First-principles data

With r2SCAN, we obtain for V5Mg8O16 (No. 2) an energy of formation of -2.79 eV per atom.
Calculations on Ni3Pt4Ga (I4/mmm) with LDA yield an energy of formation of -0.26 eV per atom.
Experiment gives GeSe2 (phase not stated) a formation enthalpy of -93.2 kJ/mol (298.15 K). Calculations on cristobalite-like GeSe2 (I-42d) with r²SCAN+rVV10 yield an energy of formation of -0.30 eV per atom.
Calculations on Tm3Mg3ZnGa2 (P-62m) with r2SCAN yield an energy of formation of -0.49 eV per atom.
Calculations on In11Sr3 (No. 71) with r²SCAN+rVV10 yield an energy of formation of -0.43 eV per atom.
With r2SCAN, we obtain for Al9Ni2Ba (No. 191) an energy of formation of -0.40 eV per atom.
With r2SCAN, we obtain for Zn3K2Se4 (No. 72) an energy of formation of -1.07 eV per atom.
With r2SCAN, we obtain for Sc32MgSr15O64 (No. 42) an energy of formation of -3.60 eV per atom.